Simulation summary

HSE06 gives Sn substituting for Sb in K2CuSb (Cmcm) (1 in 8) a calculated largest energy gap near the Fermi level of 0.762 eV, a calculated gap between the highest occupied and lowest unoccupied levels of 0.000 eV, a total spin magnetic moment of the cell of 1 μB and a maximum site-projected spin moment of 0.171 μB. SCAN0 gives neutral interstitial tellurium in Cd4Hg2Se3Te3 (P3m1, no. 156) (36-atom cell) a calculated largest energy gap near the Fermi level of 1.458 eV and a calculated gap between the highest occupied and lowest unoccupied levels of 1.458 eV. DD-RSH-CAM gives magnesium replacing zinc in orthorhombic zinc silicon nitride (1 in 8) a calculated largest energy gap near the Fermi level of 5.635 eV and a calculated gap between the highest occupied and lowest unoccupied levels of 5.635 eV. r²SCAN0 gives GaAl5N4P2 (P3m1, no. 156) a calculated largest energy gap near the Fermi level of 0.840 eV and a calculated gap between the highest occupied and lowest unoccupied levels of 0.840 eV. HSE06 gives selenium replacing sulfur (site 1 of 3) in hexagonal gallium sesquisulfide (P61, no. 169) (1 in 18) a calculated largest energy gap near the Fermi level of 2.871 eV and a calculated gap between the highest occupied and lowest unoccupied levels of 2.871 eV. Experiment gives undoped Ga2S3 (α) a band gap of 3.42 eV (77 K, transmission and reflectivity). HSE03 predicts that silver replacing cadmium in CdAl2SnO6 (P-3m1, no. 164) (1 in 4) (remark: doubtful: the moment doesn't fit the electron count, so bands are partly filled on this k-mesh) has a calculated largest energy gap near the Fermi level of 0.890 eV, a calculated gap between the highest occupied and lowest unoccupied levels of 0.000 eV, a total spin magnetic moment of the cell of 1.491 μB and a maximum site-projected spin moment of 0.581 μB. TASK gives a neutral Te-on-Pb antisite (next to 3 S and 3 Te) in Pb4CdSTe4 (C2/m) (30-atom cell) a calculated largest energy gap near the Fermi level of 0.922 eV and a calculated gap between the highest occupied and lowest unoccupied levels of 0.922 eV. HSE06 predicts that sodium replacing cadmium in Cu2CdGeSSe3 (P1, no. 1) (1 in 5) has a calculated largest energy gap near the Fermi level of 1.201 eV and a calculated gap between the highest occupied and lowest unoccupied levels of 0.000 eV. CAM-B3LYP gives MgCd3Se2Te2 (P3m1, no. 156) a calculated largest energy gap near the Fermi level of 3.456 eV and a calculated gap between the highest occupied and lowest unoccupied levels of 3.456 eV. PBEsol predicts that a neutral tin vacancy in TiSn3S7Se (R3m, no. 160) (24-atom cell) has a calculated largest energy gap near the Fermi level of 0.756 eV and a calculated gap between the highest occupied and lowest unoccupied levels of 0.756 eV. PBEsol gives phosphorus replacing selenium (next to 4 Zn) in MgZnSSe (Cm, no. 8) (16.7% P) a calculated largest energy gap near the Fermi level of 1.797 eV and a calculated gap between the highest occupied and lowest unoccupied levels of 0.000 eV. ωB97X predicts that sulfur replacing oxygen (site 3 of 8) in Ti3SeO8 (P1, no. 1) (1 in 24) has a calculated largest energy gap near the Fermi level of 7.664 eV and a calculated gap between the highest occupied and lowest unoccupied levels of 7.664 eV. HSE12 gives Fe substituting for Cu in stannite Cu2ZnSiTe4 (I-42m) (1 in 8) a calculated largest energy gap near the Fermi level of 1.200 eV, a calculated gap between the highest occupied and lowest unoccupied levels of 1.200 eV, a total spin magnetic moment of the cell of 3 μB and a maximum site-projected spin moment of 2.867 μB. In experiments on undoped Cu2ZnSiTe4 (stannite, I-42m), the band gap is 1.47 eV (300 K, direct). SOGGA11 predicts that Mg substituting for Ag (5-fold site) in Ag2Cr2O7 (P-1) (1 in 8) has a calculated largest energy gap near the Fermi level of 1.250 eV and a calculated gap between the highest occupied and lowest unoccupied levels of 0.000 eV. r²SCAN+D3(BJ) predicts that Mg substituting for Al (site 4 of 5) in Ga3Al5P2As6 (R3m) (1 in 15) has a calculated largest energy gap near the Fermi level of 1.304 eV and a calculated gap between the highest occupied and lowest unoccupied levels of 0.000 eV. HSE06 gives MgSnP2O8 (C2/m, no. 12) a calculated largest energy gap near the Fermi level of 4.941 eV and a calculated gap between the highest occupied and lowest unoccupied levels of 4.941 eV. HSE06 predicts that In7GaP8 (Fmm2, no. 42) has a calculated largest energy gap near the Fermi level of 1.490 eV and a calculated gap between the highest occupied and lowest unoccupied levels of 1.490 eV. PBEsol predicts that sulfur replacing chlorine (site 2 of 2) in Fr2AsCl5 (I4mm, no. 107) (1 in 20) has a calculated largest energy gap near the Fermi level of 2.288 eV and a calculated gap between the highest occupied and lowest unoccupied levels of 0.365 eV. optB86b-vdW gives tin replacing antimony (site 4 of 6) in a sheet of Sb2SSeTe (1 in 18) (remark: doubtful: the cells may differ in a second way, such as a distortion that only some of them made, so their differences needn't come from the stated change) a calculated largest energy gap near the Fermi level of 0.328 eV. r2SCAN predicts that Pd substituting for Ag in chalcopyrite AgGaSe2 (I-42d) (1 in 10) has a calculated largest energy gap near the Fermi level of 0.511 eV and a calculated gap between the highest occupied and lowest unoccupied levels of 0.511 eV. In the lab, undoped AgGaSe2 (chalcopyrite, I-42d) shows a band gap of 1.8 eV (298 K). HSE06 predicts that K substituting for Cs in Cs2Sb2Al2O7 (P-3m1) (1 in 6) has a calculated largest energy gap near the Fermi level of 4.709 eV and a calculated gap between the highest occupied and lowest unoccupied levels of 4.709 eV. HSE06 gives LaCuHf2N4 (Cmcm, no. 63) a calculated largest energy gap near the Fermi level of 1.098 eV and a calculated gap between the highest occupied and lowest unoccupied levels of 1.098 eV. HSE06 predicts that CdTiO3 (cadmium titanium oxide) (Pmc21, no. 26) has a calculated largest energy gap near the Fermi level of 3.962 eV and a calculated gap between the highest occupied and lowest unoccupied levels of 3.962 eV. Experimentally, CdTiO3 (phase not stated) has a band gap of 2.8 eV. PBEsol predicts that Fr2RbScF6 (Fm-3m) has a calculated largest energy gap near the Fermi level of 6.310 eV and a calculated gap between the highest occupied and lowest unoccupied levels of 6.310 eV.